Computed values

[rev-vdW-DF2] the reaction ZrBr4(g) + 4 SiH4(g) → ZrSi2(s) + 2 SiBr2(g) + 8 H2(g) (remark: this method missed its lab check, putting depositions too far uphill): reaction energy (electronic) = 2.66 eV, ΔG_rxn (200 °C, each gas at 1 bar) = -0.37 eV, ΔG_rxn (300 °C, each gas at 1 bar) = -0.94 eV, ΔG_rxn (400 °C, each gas at 1 bar) = -1.52 eV
[rev-vdW-DF2] reaction Pt(acac)2(g) + Si2H6(g) → Pt(s) + 2 SiH3OC(CH3)(CHC(CH3)(O))(g), acac: acetylacetonate (remark: this method missed its lab check, putting depositions too far uphill): reaction energy (electronic) = -2.07 eV, ΔG_rxn (200 °C, each gas at 1 bar) = -2.13 eV, ΔG_rxn (300 °C, each gas at 1 bar) = -2.15 eV, ΔG_rxn (400 °C, each gas at 1 bar) = -2.17 eV
[RPBE//rev-vdW-DF2] reaction Ru(hfac)2(CO)2(g) + 6 NH3(g) → Ru(s) + 6 HCN(g) + 6 CO(g) + H2(g) + 12 HF(g), hfac: hexafluoroacetylacetonate (remark: this method missed its lab check, putting depositions too far uphill): reaction energy (electronic) = 8.79 eV, ΔG_rxn (200 °C, each gas at 1 bar) = -6.30 eV, ΔG_rxn (300 °C, each gas at 1 bar) = -9.10 eV, ΔG_rxn (400 °C, each gas at 1 bar) = -11.90 eV
[RPBE//rev-vdW-DF2] the reaction CoCp(CO)2(g) + 2 SiH4(g) → CoSi2(s) + CH3CCH(g) + C2H2(g) + 2 CO(g) + 7/2 H2(g) (remark: this method missed its lab check, putting depositions too far uphill): reaction energy (electronic) = 3.23 eV, ΔG_rxn (200 °C, each gas at 1 bar) = 0.03 eV, ΔG_rxn (300 °C, each gas at 1 bar) = -0.57 eV, ΔG_rxn (400 °C, each gas at 1 bar) = -1.19 eV